Calculated properties

Formula & System & Theory & Remark & ⁷¹Ga quadrupole coupling C_Q (eQV_zz/h) [MHz] \\
\hline
a-InGaZnO$_4$ at a low density of 5.53 g/cm³ & Ga atom (bonded to 4 O; 2.81 Å from the defect) at interstitial H (charge +1; as a hydroxyl; nearest metals Ga at 2.4 Å, In at 2.7 Å, Ga at 2.8 Å, Zn at 2.9 Å and Ga at 2.9 Å) & LAK on r2SCAN geometries & such values missed their lab check; a learned potential made the glass & -11.8 \\